Crystal  System  Method  net magnetic moment μ [μB/atom]
VS2  sheet  PBEsol  0.28